{"compound": "slab of Si(110) whose top-layer atoms are each capped with one F", "system": "etch step (*Si)(*SiF)2SiF + H2O(g) + H2O(g) → (*Si)(*SiF)2Si(OH) + HF(g) + H2O(g) (H2O replacing F, with a second H2O as the proton's relay), 1.25 nm² surface cell", "method": "transition-state theory on r²SCAN+rVV10", "remark": "this method missed its lab check on barriers; a higher saddle may lie on the way; the products lie above the transition state", "log10 of the forward rate constant (s⁻¹) at 25 °C, starting from the adsorbed reactant": -2.0, "log10 of the forward rate constant (s⁻¹) at 250 °C, starting from the adsorbed reactant": 3.9, "log10 of the forward rate constant (s⁻¹) at 600 °C, starting from the adsorbed reactant": 7.0}